Zr₂HfO₆ [No. 164] by DFT (r2SCAN) (remark: doubtful: it includes the strain energy of another functional's geometry) → formation energy per atom -3.78 eV per atom
TaWRe2P4 [Amm2] by DFT (r2SCAN) → formation energy per atom -0.42 eV per atom
InSbSe₃ [No. 71] by MACE-MPA-0 (machine-learned potential) → formation energy per atom -0.20 eV per atom
Cd2Hg3Se3Te2 [R3m] by PBE+D3 (remark: doubtful: it includes the strain energy of another functional's geometry) → formation energy per atom -0.27 eV per atom
HfFe₂BaO₆ [No. 123] by DFT (PBEsol) (remark: doubtful) → formation energy per atom -2.05 eV per atom
Mn₂VTiB₂ [No. 42] by DFT (PBEsol) → formation energy per atom -0.51 eV per atom
Mg₄S₂SeTe [No. 74], Imma ordering, 46% unlike pairs by LAK (remark: doubtful: it includes the strain energy of another functional's geometry) → formation energy per atom -1.26 eV per atom
Be12Ta [I4/mmm] by PET-OMat-S (machine-learned potential) → formation energy per atom -0.17 eV per atom
NiCoSi₂ [No. 25] by PET-OMat-S (machine-learned potential) → formation energy per atom -0.45 eV per atom
NiTi₂HfSi₄ [No. 6] by PET-OMat-S (machine-learned potential) → formation energy per atom -0.51 eV per atom
IrCr₂C₂ [No. 71] by DFT (PBE) → formation energy per atom 0.20 eV per atom
Al₆Pt₆W [No. 8] by AM05 (remark: doubtful: it includes the strain energy of another functional's geometry) → formation energy per atom -0.55 eV per atom
NbTiSi2 [P-6m2] by SCAN → formation energy per atom -0.39 eV per atom
Hf₂ThO₆ [No. 162] by SevenNet-0 (machine-learned potential) → formation energy per atom -3.63 eV per atom
Pt₃Ti₅Si₈ [No. 6] by DFT (r2SCAN) → formation energy per atom -0.60 eV per atom
W₂ScCuO₈ [No. 15] by DFT (PBE) (remark: doubtful: it includes the strain energy of another functional's geometry) → formation energy per atom -2.19 eV per atom